First-principles data

Formula	Symmetry	Functional	Result
Tl₄Ta₃WO₁₂	R3̄m	r2SCAN+rVV10	cell volume per atom 14.9 Å3/atom
K₄Ti₇O₁₄	P2₁	r²SCAN	cell volume per atom 13.7 Å3/atom
cesium ferrate	Pnma	r2SCAN+U	computed energy gap 2.11 eV
Sr₃AlHfTaO₉	P3m1	r²SCAN	cell volume per atom 12.5 Å3/atom